With GGA-PBEsol, we obtain for PtRuCuAl (space group P42/mmc) a magnetic moment per atom of 0.12 μ_B/atom.
Calculations on L10 MnIr (space group P4/mmm) (+5.4% [110]/[001] shear strain) with mBEEF yield a magnetic moment per atom of 0.00 μ_B/atom.
With r²SCAN, we obtain for CrAu2 (space group Fmmm) a magnetic moment per atom of 0.00 μ_B/atom.
With r²SCAN, we obtain for CrAu2O2 (space group P-3m1) (+0.5% isotropic strain within the (0001) plane) (remark: doubtful: the k-mesh, or the interpolation on it, may be too coarse) a magnetic moment per atom of 0.54 μ_B/atom.
Calculations on FePb2O2F2 (space group I4/mmm) with r²SCAN+rVV10 yield a magnetic moment per atom of 0.56 μ_B/atom.
Calculations on CuKCs2F6 double perovskite with OFR2 yield a magnetic moment per atom of 0.20 μ_B/atom.
Calculations on NiPt2Co (space group P2/m) (+2.4% isotropic strain within the (001) plane) with HSE12 yield a magnetic moment per atom of 0.90 μ_B/atom.
Calculations on titanium arsenide (space group P-6m2) with WC yield a magnetic moment per atom of 0.37 μ_B/atom.
Calculations on NiCoIr2 (space group C2/m) (+1.5% [100] uniaxial strain, lateral dimensions fixed) with HSE yield a magnetic moment per atom of 1.08 μ_B/atom.
With HSE, we obtain for Ni7Fe (space group Fm-3m) (at the lattice parameters of FePd7) a magnetic moment per atom of 1.29 μ_B/atom.
Calculations on FeNi4Ge3 (space group P4/mmm) with GGA-PBEsol yield a magnetic moment per atom of 0.44 μ_B/atom.
Calculations on SnGeMnTe4 (space group Cm) with rev-vdW-DF2+SOC yield a magnetic moment per atom of 0.54 μ_B/atom.
With HSE, we obtain for Ni2MgO3 (space group C2/m) a magnetic moment per atom of 0.00 μ_B/atom.
With r²SCAN, we obtain for CuPd3Mn4 (space group P4/mmm) (remark: not the ground state) a magnetic moment per atom of 2.23 μ_B/atom.
Calculations on Mn4Fe2GeSi (space group P-4m2) (at 8 GPa) with HSE (remark: doubtful: the run may have ended in a false, metastable or unconverged electronic or spin state) yield a magnetic moment per atom of 2.65 μ_B/atom.
With GGA-PBEsol, we obtain for Cu2Co2NiTa (space group Imm2) a magnetic moment per atom of 0.21 μ_B/atom.